Calculated properties

DFT (PBE) predicts that AlB2N3 (space group P63mc) ((0001) in-plane biaxial strain of +0.5%) has a calculated minimum direct energy gap of 5.096 eV.

MACE-MPA-0 (machine-learned potential) predicts that α-W2C (space group P-3m1) ((0001) in-plane biaxial strain of +1.6%) has a ΔE vs. the undeformed cell of 8.225 meV per atom and a mean in-plane stress σ∥ (positive = tensile) of 6.525 GPa.